Calculated properties

Crystal; Space group; Functional; Remark; DOS within ~0.2 eV of EF [states/eV per atom]; Maximum atom-resolved spin moment [μB]; Largest magnitude of the atomic orbital moment μL [μB]
MnMoNiPt; Pmmm, #47; PBEsol+SOC; doubtful; 0.865; 2.424; 0.035